DFT (PBEsol) predicts that Cs2PbCdBrCl5 (Pmmm, No. 47) (remark: doubtful: the cell and its end members may not have kept one structure) has an energy of mixing from Cs2PbCdBr6 and Cs2PbCdCl6 in the P4/mmm structure of -3.139 meV/atom.